Compound	Case	Functional	Remark	Result
amorphous-phase HfAl2O5	one N2 molecule, guest stationary in the most stable position of one cell, its centre 0.98 Å from the nearest atom of the empty glass, nearest guest–host pair N–Hf at 2.36 Å	r2SCAN+rVV10	a learned potential made the glass; bonds of the glass change; for the intact gas, which may also react with the glass	net AIM charge on the molecule -0.10 e; intramolecular bond distance 1.113 Å; maximum displacement d_max of any glass atom 2.83 Å; glass strain energy 0.70 eV; deformation energy E_def remaining after guest removal 0.43 eV
silicon-rich hydrogenated amorphous silicon nitride (SiN:H) with 13% H (modelled as Si52N56H16)	one HF molecule, at one cell's lowest site, centred 2.06 Å from the nearest atom of the undisturbed glass, closest contact H to N 1.54 Å, at rest	r2SCAN+rVV10	the glass is a bond-switching model; for the intact gas, which may also react with the glass	net AIM charge on the molecule -0.12 e; intramolecular bond distance 1.016 Å; maximum displacement d_max of any glass atom 0.18 Å; glass strain energy 0.17 eV
amorphous GeS2	one Cl2 molecule, at one cell's bottleneck, centred 1.91 Å from the nearest atom of the undisturbed glass, closest contact Cl to S 3.06 Å, at the transition state	r2SCAN+rVV10	a learned potential made the glass; for the intact gas, which may also react with the glass	net AIM charge on the molecule -0.06 e; intramolecular bond distance 1.981 Å; maximum displacement d_max of any glass atom 1.79 Å; glass strain energy 1.06 eV
amorphous SiOₓ with x = 1.5 (modelled as Si44O66)	one HF molecule, at one cell's bottleneck, in a ring of 7 Si and 5 O atoms, centred 2.05 Å from the nearest atom of the undisturbed glass, closest contact H to O 1.43 Å, at the transition state	r2SCAN+rVV10	the glass is a bond-switching model	net AIM charge on the molecule -0.07 e; intramolecular bond distance 0.973 Å; maximum displacement d_max of any glass atom 0.47 Å; glass strain energy 0.41 eV
amorphous-phase ZnSnO3	one H2 molecule, guest stationary in the most stable position of one cell, its centre 2.29 Å from the nearest atom of the empty glass, nearest guest–host pair H–O at 2.16 Å	r2SCAN+rVV10	a learned potential made the glass; for the intact gas, which may also react with the glass; a lower site may be missing	net AIM charge on the molecule -0.02 e; intramolecular bond distance 0.747 Å; maximum displacement d_max of any glass atom 0.21 Å; glass strain energy 0.10 eV
a-SiO_x with x = 1.75 (simulation cell: Si40O70)	one NH3 molecule, guest stationary in the most stable position of one cell, its centre 2.4 Å from the nearest atom of the empty glass, nearest guest–host pair N–Si at 2.04 Å	r2SCAN+rVV10	the glass is a bond-switching model	net AIM charge on the molecule 0.07 e; r_max (longest bond in the molecule) 1.022 Å; maximum displacement d_max of any glass atom 0.34 Å; glass strain energy 1.07 eV
amorphous-phase GeSe2	one CH4 molecule, single-cell bottleneck, center-to-nearest-atom distance 2.13 Å in the pristine glass, closest approach 2.56 Å between H and Se, evaluated at the transition state	r2SCAN+rVV10	a learned potential made the glass	net AIM charge on the molecule -0.05 e; r_max (longest bond in the molecule) 1.090 Å; maximum displacement d_max of any glass atom 1.19 Å; glass strain energy 0.66 eV
amorphous-phase As2Se3	one H2 molecule, single-cell bottleneck, center-to-nearest-atom distance 2.39 Å in the pristine glass, closest approach 2.46 Å between H and Se, evaluated at the transition state	r2SCAN+rVV10	a learned potential made the glass; a lower path may be missing; the top is approximate, as no saddle converged	net AIM charge on the molecule -0.03 e; intramolecular bond distance 0.749 Å; maximum displacement d_max of any glass atom 0.53 Å; glass strain energy 0.21 eV
amorphous organosilicate dielectric (SiCOH) containing one -CH3 group per silicon atom (simulated as Si22C22O33H66)	one Cl2 molecule, single-cell bottleneck, center-to-nearest-atom distance 1.33 Å in the pristine glass, closest approach 2.53 Å between Cl and H, evaluated at the transition state	r2SCAN+rVV10	the glass is a bond-switching model; for the intact gas, which may also react with the glass; a lower path may be missing	net AIM charge on the molecule -0.03 e; intramolecular bond distance 1.985 Å; maximum displacement d_max of any glass atom 1.64 Å; glass strain energy 0.68 eV
amorphous-phase TiSi2O6	one NH3 molecule, at one cell's bottleneck, in a ring of 5 Ti, 7 Si and 12 O atoms, centred 1.95 Å from the nearest atom of the undisturbed glass, closest contact H to O 2.20 Å, at the transition state	r2SCAN+rVV10	a learned potential made the glass; a lower path may be missing	net AIM charge on the molecule 0.06 e; r_max (longest bond in the molecule) 1.021 Å; maximum displacement d_max of any glass atom 0.79 Å; glass strain energy 0.80 eV
amorphous-phase Hf2Si2O5N2	one triplet O2 molecule, static structure, most stable location in one simulation box, center-to-nearest-atom distance in undisturbed glass: 2.44 Å, shortest O···O contact: 2.64 Å	r2SCAN+rVV10	a learned potential made the glass; the search can miss sites where the gas takes an electron or reacts	net AIM charge on the molecule -0.05 e; molecular spin moment ratio μ_mol/μ_free 0.98; intramolecular bond distance 1.223 Å; maximum displacement d_max of any glass atom 0.20 Å; glass strain energy 0.10 eV
amorphous-phase TiO2	one N2 molecule, guest stationary in the most stable position of one cell, its centre 2.24 Å from the nearest atom of the empty glass, nearest guest–host pair N–Ti at 2.36 Å	r2SCAN+rVV10	a learned potential made the glass; bonds of the glass change	net AIM charge on the molecule -0.08 e; intramolecular bond distance 1.110 Å; maximum displacement d_max of any glass atom 0.51 Å; glass strain energy 0.62 eV; deformation energy E_def remaining after guest removal 0.07 eV
amorphous-phase MgSiO3	one N2 molecule, at one cell's bottleneck, in a ring of 3 Mg, 3 Si and 6 O atoms, centred 1.86 Å from the nearest atom of the undisturbed glass, closest contact N to O 2.41 Å, at the transition state	r2SCAN+rVV10	a learned potential made the glass; bonds of the glass change; one of the path's saddles is unconfirmed, so the barrier may be too low; a lower path may be missing	net AIM charge on the molecule -0.14 e; intramolecular bond distance 1.117 Å; maximum displacement d_max of any glass atom 1.57 Å; glass strain energy 2.58 eV
amorphous-phase Na2Si2O5	one H2 molecule, guest stationary in the most stable position of one cell, its centre 2.32 Å from the nearest atom of the empty glass, nearest guest–host pair H–O at 2.33 Å	r2SCAN+rVV10	a learned potential made the glass	net AIM charge on the molecule -0.02 e; intramolecular bond distance 0.754 Å; maximum displacement d_max of any glass atom 0.06 Å; glass strain energy 0.01 eV
amorphous-phase GeO2	one H2O molecule, guest stationary in the most stable position of one cell, its centre 2.51 Å from the nearest atom of the empty glass, nearest guest–host pair H–O at 1.62 Å	r2SCAN+rVV10	a learned potential made the glass	net AIM charge on the molecule 0.08 e; r_max (longest bond in the molecule) 0.998 Å; maximum displacement d_max of any glass atom 0.44 Å; glass strain energy 0.68 eV
amorphous SiO2 with one OH group to six Si (modelled as Si36O75H6)	one Cl2 molecule, at one cell's bottleneck, in a ring of 11 Si and 11 O atoms, centred 2.07 Å from the nearest atom of the undisturbed glass, closest contact Cl to O 2.68 Å, at the transition state	r2SCAN+rVV10	the glass is a bond-switching model; counted from a lower form of the glass; a lower path may be missing	net AIM charge on the molecule 0.01 e; intramolecular bond distance 1.965 Å; maximum displacement d_max of any glass atom 1.47 Å; glass strain energy 1.39 eV